Computed values

At the DFT (r2SCAN) level, La on Zr's site in HfZrO4 (space group Pc) (net spin 2 μB at charge +1 and 1 μB at charge 0) (remark: the same atoms are lower as another defect; one charge would lose its carrier to a band; from an extrapolated curve; such values missed their lab check) shows a relaxation energy in charge state +1, from the equilibrium geometry of charge state 0 of 0.69 eV and a dimensionless Huang–Rhys coupling constant S for the defect relaxing in charge state +1 from its charge 0 geometry of 21. According to HISS, the vacancy-H pair (V$_{C}$–H$_{i}$) in 4H-SiC (hexagonal C site, spin moment 0 μB in charge state +3 and 1 μB in charge state +2, metastable in charge state +3) (remark: one charge is never the lowest (negative U); such values missed their lab check) has a relaxation energy in charge state +3, from the equilibrium geometry of charge state +2 of 0.71 eV and a relaxation energy in charge state +2, from the equilibrium geometry of charge state +3 of 0.79 eV. According to DD-r²SCAN, the Sn-Li pair (Sn$_{Hf}$–Li$_{i}$) in m-HfO$_{2}$ (spin state with total moment 0 μB for defect charge +1 and 1 μB for defect charge 0) (remark: one charge is never the lowest (negative U); from an extrapolated curve; such values missed their lab check) has a relaxation energy in charge state 0, from the equilibrium geometry of charge state +1 of 1.32 eV and a dimensionless Huang–Rhys coupling constant S for the defect relaxing in charge state 0 from its charge +1 geometry of 30.